Q: What does LAK give for trigonal GaAlNP [P3m1, trigonal]?
A: The calculated direct band gap is 0.221 eV.

Task: estimate the GFN1-xTB (tight binding) result for In2Ga3AlN6 [P3m1].
Answer: mean atomic volume 14 A^3/atom

Task: estimate the PBE result for wurtzite aluminium antimonide [P6_3mc, hexagonal] (ε_biax = +0.5% in the (11-20) plane).
Answer: reciprocal of the direction-averaged inverse hole effective mass 0.194 mₑ, strain energy 0.464 meV atom⁻¹ and average in-plane stress (tensile positive) 0.515 GPa
As measured, unstrained AlSb (F-43m) has a hole mass of 0.4 m_e.

Task: estimate the rev-vdW-DF2 result for triclinic Al2Ge4O11 [P-1, triclinic] (uniaxial strain ε = -1% along [010]).
Answer: electron effective mass m* 0.43 mₑ

Q: What does PBE give for tetragonal Sr2PbTi3O9 [P4/mmm, tetragonal] (ε_biax = -1% in the (001) plane) (remark: doubtful)?
A: The electron effective mass m* is 0.62 mₑ.

Q: What does PBEsol give for BAlNAs [Pmc21]?
A: The G_VRH is 67.57 GPa, the modulus of elasticity (Hill average) is 176.2 GPa, the Poisson's ratio (Hill) is 0.304, the polycrystalline longitudinal elastic wave velocity v_l is 7.513 km s⁻¹, the v_t (polycrystal) is 3.988 km s⁻¹ and the Debye temperature derived from elastic moduli is 573.5 K.

Task: estimate the RPBE result for a 2D sheet of GeSb2Se2Te2 (biaxial strain ε_∥ = -1.5%).
Answer: electron effective mass m* 0.34 mₑ

Q: What does PBEsol give for monoclinic ZrWSn2S8 [C2/m, monoclinic] ([010], [001] shear strain component = +3.38%)?
A: The DOS near E_F (about ±0.4 eV) is 0.384 states/eV per atom.